First-principles data

Q: What does r2SCAN+rVV10 give for the cesium silver mercury chloride Cs2AgHgCl6 [No. 139]?
A: The silver electric field gradient (Vzz) is -1.16 ×10²¹ V/m².

Task: estimate the DFT (r2SCAN) result for V4AuGeC2 [P-6m2].
Answer: carbon electric field gradient (Vzz) 0.05 ×10²¹ V/m²

Q: What does DFT (r2SCAN) give for the Mn-Au-Zn compound MnAu6Zn12 [No. 148]?
A: The gold electric field gradient (Vzz) is 14.8 ×10²¹ V/m² and the asymmetry parameter of the electric field gradient at Au is 0.54.

Task: estimate the DFT (r2SCAN) result for the magnesium iridium thallium hydride MgIrTlH6 [No. 149].
Answer: iridium electric field gradient (Vzz) 5.55 ×10²¹ V/m² and asymmetry parameter of the electric field gradient at Ir 0.00

Task: estimate the DFT (r2SCAN) result for the gold titanium sulfide AuTiS2 [No. 194].
Answer: gold electric field gradient (Vzz) -43.1 ×10²¹ V/m², asymmetry parameter of the electric field gradient at Au 0.00, absolute value of eQV_zz/h at the gold nucleus 571 MHz and highest NQR transition frequency for Au 285 MHz

Q: What does DFT (r2SCAN) give for the La-Au-Ga-Al compound La2AuGa4Al3 [No. 115]?
A: The gold electric field gradient (Vzz) is -12.4 ×10²¹ V/m² and the asymmetry parameter of the electric field gradient at Au is 0.00.

Task: estimate the DFT (r2SCAN) result for La2NiIrGa [P4/nmm].
Answer: iridium electric field gradient (Vzz) 14.7 ×10²¹ V/m² and asymmetry parameter of the electric field gradient at Ir 0.00

Task: estimate the DFT (r2SCAN) result for BaIr2Si2 [Fddd].
Answer: iridium electric field gradient (Vzz) -13.5 ×10²¹ V/m² and asymmetry parameter of the electric field gradient at Ir 0.80

Task: estimate the DFT (r2SCAN) result for Ti4AuZn5 [C2/m].
Answer: gold electric field gradient (Vzz) -19.8 ×10²¹ V/m², asymmetry parameter of the electric field gradient at Au 0.93, absolute value of eQV_zz/h at the gold nucleus 262 MHz and highest NQR transition frequency for Au 149 MHz

Task: estimate the DFT (r2SCAN) result for the Pt-Cu-Au compound PtCuAu [No. 63].
Answer: platinum electric field gradient (Vzz) 4.03 ×10²¹ V/m² and asymmetry parameter of the electric field gradient at Pt 0.01

Q: What does DFT (r2SCAN) give for the Ba-Sr-Au compound Ba12SrAu5 [No. 71]?
A: The strontium electric field gradient (Vzz) is 2.07 ×10²¹ V/m², the asymmetry parameter of the electric field gradient at Sr is 0.55, the absolute value of eQV_zz/h at the strontium nucleus is 15.3 MHz and the highest NQR transition frequency for Sr is 2.48 MHz.

Q: What does DFT (r2SCAN) give for the tantalum gold sulfide Ta5AuS [No. 216]?
A: The gold electric field gradient (Vzz) is 23.9 ×10²¹ V/m², the asymmetry parameter of the electric field gradient at Au is 0.00, the absolute value of eQV_zz/h at the gold nucleus is 316 MHz and the highest NQR transition frequency for Au is 158 MHz.

Task: estimate the DFT (r2SCAN) result for the Co-Ni-Ir compound Co2NiIr [No. 119].
Answer: nickel electric field gradient (Vzz) 0.26 ×10²¹ V/m², absolute value of eQV_zz/h at the nickel nucleus 1.00 MHz, highest NQR transition frequency for Ni 0.500 MHz, iridium electric field gradient (Vzz) -0.48 ×10²¹ V/m² and asymmetry parameter of the electric field gradient at Ir 0.00

Q: What does DFT (r2SCAN) give for double perovskite LiSm2IrO6?
A: The iridium electric field gradient (Vzz) is 24.5 ×10²¹ V/m² and the asymmetry parameter of the electric field gradient at Ir is 0.24.

Task: estimate the DFT (r2SCAN) result for the calcium platinum germanide CaPtGe [No. 14].
Answer: platinum electric field gradient (Vzz) 29.2 ×10²¹ V/m² and asymmetry parameter of the electric field gradient at Pt 0.16

Task: estimate the DFT (r2SCAN) result for the Pd-Au-Ga compound PdAuGa [No. 189].
Answer: gold electric field gradient (Vzz) -10.1 ×10²¹ V/m² and asymmetry parameter of the electric field gradient at Au 0.49

Task: estimate the r2SCAN+rVV10 result for the palladium iridium selenide PdIrSe6 [No. 2].
Answer: iridium electric field gradient (Vzz) 7.68 ×10²¹ V/m², asymmetry parameter of the electric field gradient at Ir 0.82, absolute value of eQV_zz/h at the iridium nucleus 152 MHz and highest NQR transition frequency for Ir 83.8 MHz

Task: estimate the DFT (r2SCAN) result for the Ti-Pt-Cu-Au compound TiPtCuAu [No. 119].
Answer: gold electric field gradient (Vzz) -2.58 ×10²¹ V/m² and asymmetry parameter of the electric field gradient at Au 0.00

Task: estimate the DFT (r2SCAN) result for the La-Ir-Pd-Sn compound La3Ir2Pd2Sn4 [No. 71].
Answer: iridium electric field gradient (Vzz) -5.44 ×10²¹ V/m², asymmetry parameter of the electric field gradient at Ir 0.60, absolute value of eQV_zz/h at the iridium nucleus 107 MHz and highest NQR transition frequency for Ir 56.8 MHz

Task: estimate the DFT (r2SCAN) result for the Sr-Au-Sn compound SrAu4Sn12 [No. 204].
Answer: gold electric field gradient (Vzz) 7.93 ×10²¹ V/m², asymmetry parameter of the electric field gradient at Au 0.00, absolute value of eQV_zz/h at the gold nucleus 105 MHz and highest NQR transition frequency for Au 52.5 MHz

Task: estimate the DFT (r2SCAN) result for the Y-Ir-Zn compound Y3Ir2Zn9 [No. 71].
Answer: iridium electric field gradient (Vzz) -13.3 ×10²¹ V/m², asymmetry parameter of the electric field gradient at Ir 0.48, absolute value of eQV_zz/h at the iridium nucleus 262 MHz and highest NQR transition frequency for Ir 136 MHz

Q: What does DFT (r2SCAN) give for the Mg-Au-Al compound Mg5Au4Al4 [No. 87]?
A: The gold electric field gradient (Vzz) is 3.63 ×10²¹ V/m², the asymmetry parameter of the electric field gradient at Au is 0.46, the absolute value of eQV_zz/h at the gold nucleus is 48.0 MHz and the highest NQR transition frequency for Au is 24.8 MHz.

Q: What does DFT (r2SCAN) give for the Ba-Pt-Zn compound Ba3Pt2Zn2 [No. 71]?
A: The platinum electric field gradient (Vzz) is 17.9 ×10²¹ V/m² and the asymmetry parameter of the electric field gradient at Pt is 0.55.

Q: What does DFT (r2SCAN) give for Sc4CoNi2Au [R-3m]?
A: The nickel electric field gradient (Vzz) is 0.11 ×10²¹ V/m².